DFT results

With HSE, we obtain for monoclinic ordered Mg0.25Hg0.25Zn0.25Cd0.25Te in Cm (-3% biaxial strain in the (010) plane) a maximum first-shell Cd–neighbour separation r_max of 2.804 angstrom and a lattice strain Δd/d_0 of the (010) planes of 3.094 %.
With HSE, we obtain for monoclinic ordered Cd0.75Zn0.25Se0.75Te0.25 in Pm (-2.4% biaxial strain in the (010) plane) a maximum first-shell Cd–neighbour separation r_max of 2.803 angstrom and a lattice strain Δd/d_0 of the (010) planes of 2.542 %.
Calculations on orthorhombic ordered Cd0.25Zn0.75Se0.75Te0.25 in Pmm2 with HSE yield a maximum first-shell Cd–neighbour separation r_max of 2.647 angstrom.
Calculations on monoclinic copper cadmium aluminum sulfide (CuCdAlS3) in Cm (+1% biaxial strain in the (001) plane) with HSE yield a maximum first-shell Cd–neighbour separation r_max of 2.593 angstrom and a lattice strain Δd/d_0 of the (001) planes of -1.091 %.